Within B3LYP-D4/C-PCM with no outer waters, [CrO2(O2)(H2O)] in water (roughly trigonal bipyramidal, singlet, ligand bound by 2 O; ligand, in any protonation state: peroxide) is found to have a d_min(Cr–O_ligand) of 1.793 Å, a longest bond length from Cr to the ligand's O of 1.843 Å, a chromium–oxo bond distance of 1.573 Å and a d(Cr–OH2) of 1.987 Å.